{"formula": "orthorhombic CoNiAl2 intermetallic", "sg": "Pmc2_1", "case": "(010) slab, 4.9 Å thick film", "xc": "r2SCAN", "workfunction [eV]": 3.74}